First-principles data

An ordered alloy with Al on 1 of 4 Ga sites in GaN (P63mc) (wurtzite structure, neutral Ga3AlN4 cell of symmetry P3m1, Al fills whole (0001) planes, in shear on (10-10) along [-12-10], other stresses relaxed) was studied in r²SCAN, where its τ_true(γ = 1.4%) equals 1.65 GPa, its τ_true(γ = 3.5%) equals 4.13 GPa, its τ_true(γ = 7%) equals 8.12 GPa, its τ_true(γ = 10.5%) equals 11.7 GPa, its τ_true(γ = 14%) equals 14.9 GPa and its τ_true(γ = 17.5%) equals 17.5 GPa.
Within PBEsol, ZnO (P63mc, No. 186) (WZ, (10-10)[0001] shear loading, other σ_ij = 0) is found to have a τ_true(γ = 1.4%) of 0.51 GPa, a τ_true(γ = 3.5%) of 1.27 GPa, a τ_true(γ = 7%) of 2.54 GPa, a τ_true(γ = 10.5%) of 3.81 GPa, a τ_true(γ = 14%) of 5.08 GPa and a τ_true(γ = 17.5%) of 6.34 GPa.
BN (F-43m) (in shear on (111) along [-1-12], other stresses relaxed) was studied in RPBE, where its τ_true(γ = 1.4%) equals 4.74 GPa, its τ_true(γ = 3.5%) equals 12.1 GPa, its τ_true(γ = 7%) equals 24.9 GPa, its τ_true(γ = 10.5%) equals 38.2 GPa, its τ_true(γ = 14%) equals 51.6 GPa and its τ_true(γ = 17.5%) equals 64.5 GPa.
Within RPBE, Ir (Fm-3m, No. 225) (pure shear stress on the (111) plane in the [11-2] direction) is found to have a τ_true(γ = 1.4%) of 2.61 GPa, a τ_true(γ = 3.5%) of 6.38 GPa, a τ_true(γ = 7%) of 11.9 GPa and a τ_true(γ = 10.5%) of 15.9 GPa.